Calculated properties

| formula | space group | functional | mean atomic volume [Å^3/atom] |
|---|---|---|---|
| AgGa3As2Se2 | P-4m2 | PBEsol | 23.6 |
| tetragonal CuHg₂AlS₄ (copper mercury aluminum sulfide) | I-42m, No. 121 | PET-OMat-S+D3(BJ) (machine-learned potential) | 21.6 |